Simulation summary

1. Co2NiSb3 (P63/mcm), (11-20) surface: DFT (r2SCAN) (remark: on (11−20), with the saddle 0.22 eV below the gas) r2SCAN E_act for surface dissociation of H2S (gas-phase initial state) 0.00 eV
2. corundum-type Ta2Mg4O9, (0001) slab: DFT (r2SCAN) IP 5.7 eV
3. Nb2Zr7N9 (Fm-3m): DFT (r2SCAN) formation energy from the elements -1.8 eV per atom
4. ordered W0.5Mo0.5O3 (P21): DFT (r2SCAN) mass density 5.84 g/cm^3, formation energy with respect to competing phases 1 meV atom⁻¹, cohesive energy of the solid 6.02 eV per atom